Calculated properties

formula & symmetry & case & theory & remark & result \\
\hline
tungsten aluminum carbide (W₅Al₂C₃) & R-3m & at a pressure of 10 GPa & DFT (PBEsol) & - & electronic DOS in a window of about ±0.2 eV centered on the Fermi energy 0.602 states/eV per atom \\
BeAg2HfS4 & I-42m & - & DFT (PBEsol) & - & formation energy from the elements -0.8 eV atom⁻¹ \\
Cd₄SnSiO₈ & P2/m & at a pressure of 6 GPa & DFT (PBEsol) & doubtful & direction-averaged hole mass mh (harmonic mean) 4.860 mₑ \\
Cd4SeSTe2 & I-4 & - & DFT (PBEsol) & - & electron band mass 0.06 mₑ \\
ZrSi₂O₆ & C2 & - & TPSS & - & calculated bandgap energy 5.8 eV \\
cobalt platinum nickel silicide (CoPtNi₂Si₄) & I4mm & constrained to the CoPtNi₂Al₄ lattice & MS-B86bl & - & calculated bandgap energy 0.0 eV \\
Ru2VO6 & P-421m & - & HSE06 hybrid DFT & - & calculated bandgap energy 0.0 eV \\
tungsten molybdenum chromium carbide (W₂Mo₂CrC₅) & Amm2 & biaxially strained by -4.5% in the (001) plane, cell otherwise fixed & DFT (PBEsol) & - & electronic DOS in a window of about ±0.2 eV centered on the Fermi energy 0.191 states/eV per atom; energy relative to the unstrained structure 136.6 meV/atom; average in-plane normal stress (+ tensile, − compressive) -54.52 GPa \\
C2H6N10S2 & P-1 & - & AK13 & doubtful & electron band mass 4.82 mₑ \\
La₈Pd₂Se₂S₃O & C2/m & at a pressure of 3 GPa & SevenNet-0 (machine-learned potential) & - & volume per atom 25 A^3/atom \\
C₆N₆Se₃ & P2₁/m & - & HSE06+D3(BJ) & - & calculated minimum direct energy gap 1.127 eV; direction-averaged hole mass mh (harmonic mean) 0.724 mₑ \\
yttrium nickel germanide (Y₆NiGe₂) & P-62m & biaxially strained by +2% in the (10-10) plane, cell otherwise fixed & DFT (PBEsol) & - & electronic DOS in a window of about ±0.2 eV centered on the Fermi energy 1.444 states/eV per atom; energy relative to the unstrained structure 8.305 meV/atom; average in-plane normal stress (+ tensile, − compressive) 2.630 GPa \\
Sc4Ag2InAl & R-3m & - & HSE06 hybrid DFT & - & calculated bandgap energy 0.0 eV \\
Co₄SiGe & Pmn2₁ & - & DFT (PBEsol) & - & bulk modulus B0 234 GPa \\
indium gallium aluminum arsenide (InGa₃Al₃As₇) & R3m & -1.5% biaxial strain parallel to (0001) & HSE06 hybrid DFT & - & a 3.998 Å; unit-cell parameter c 70.26 Å; mass per unit volume 4.760 g/cc; mean NN distance 2.458 Å; shortest In–X distance (X in the first shell) 2.548 Å; longest center-to-vertex distance in the In coordination polyhedron 2.628 Å \\
TiNbN2 & P4/mmm & -0.8% biaxial strain in the (001) plane & mBEEF & doubtful & energy relative to the unstrained structure 3.012 meV/atom \\
Mg₆Co₄ZnCdSi₄ & Cm & - & SevenNet-l3i5 (machine-learned potential) & - & bulk modulus B0 97 GPa \\
Rh-Co-Ni-Zn compound Rh₄CoNiZn₆ & I4/mmm & - & MACE-MPA-0 (machine-learned potential) & - & elastic constant C44 95.33 GPa; polycrystalline Poisson's ratio ν (Hill average) 0.310; polycrystalline longitudinal sound velocity 5.013 km s⁻¹; polycrystalline transverse sound velocity 2.629 km s⁻¹; θD^el 369.1 K \\
thortveitite-type indium disilicate & - & uniaxial strain ∥ [001]: -1% & DFT (PBEsol) & - & minimum optical phonon frequency ω_min at the Γ point (imaginary modes negative) 107.0 cm-1; relative permittivity εr (electronic contribution, averaged over directions) 3.470; zero-frequency electronic refractive index (directional average) 1.863 \\
MnMoF6 & P63/mmc & - & DFT (PBEsol) & - & electronic DOS in a window of about ±0.4 eV centered on the Fermi energy 0.862 states/eV per atom; spin polarization ratio near the Fermi energy -10.40 %; highest spin magnetic moment among all atomic sites 4.659 Bohr magnetons \\
Ta-Ir-Ag compound Ta₃Ir₄Ag & P4/mmm & - & DFT (PBEsol) & - & electronic DOS in a window of about ±0.2 eV centered on the Fermi energy 0.886 states/eV per atom \\
Rh-Al compound Rh₇Al & Fm-3m & -0.75% biaxial strain parallel to (001) & DFT (PBEsol) & - & volume per atom 13 A^3/atom \\
PdN₂F₁₄ & I4/m & +3% biaxial strain parallel to (001) & DD-RSH-CAM & - & calculated bandgap energy 9.6 eV \\
Co-Pd-Pt compound Co₄PdPt₃ & Cm & [100], [010] shear strain component = +0.75% & DFT (PBEsol) & - & electronic DOS in a window of about ±0.2 eV centered on the Fermi energy 0.948 states/eV per atom; spin polarization ratio near the Fermi energy -70.12 %; highest spin magnetic moment among all atomic sites 1.902 Bohr magnetons; shear stress component 0.621 GPa \\